Computed values

Co5Cu3Al2 (Pm) was studied in vdW-DF (remark: doubtful: it includes the strain energy of another functional's geometry), where its energy relative to the composition-weighted average of Cu₄Al and Co₄Al in their R3̄m forms equals 83.91 meV per atom.